DFT results

RPBE//r²SCAN+rVV10 predicts that the reaction Si3H8(g) + H* → Si2H5* + SiH4(g) (exchange with a surface group; the molecule's Si atom gives one of its own H atoms to the leaving group, and takes the surface's) at a surface Si atom on H-covered Si(110) (1.25 nm² cell) (remark: not checked against measurements) has an activation energy from the adsorbed state of 1.74 eV, an apparent activation energy (TS relative to the separated reactants) of 1.95 eV, a reverse reaction barrier relative to the adsorbed product state of 1.65 eV and an energetic span of the reaction path, desorption included (largest rise from any state to a later one) of 1.95 eV.

rev-vdW-DF2//r²SCAN+rVV10 predicts that the reaction O-H* + BMe3 → O-BMe2* + CH4 (first ligand exchange) on (101)-oriented alpha-cristobalite SiO2 with a silanol number of 4.9 OH/nm2 (all single silanols) (1.63 nm² cell) (remark: r2SCAN+rVV10 missed its lab check on barriers) has an activation energy from the adsorbed state of 0.88 eV, a ΔE‡ relative to separated reactants of 0.52 eV, a reverse barrier height measured from the adsorbed product state of 2.13 eV and an overall barrier for reaction and desorption, taken as the largest uphill energy difference from any earlier to any later state of 0.88 eV.